DFT results

Compound, Symmetry, Theory, Ag 4d partial density of states at the Fermi level per eV per Ag atom, Au 5d partial density of states at the Fermi level per eV per Au atom
MgAg4Au4, I4/mmm, r²SCAN, 0.050, 0.076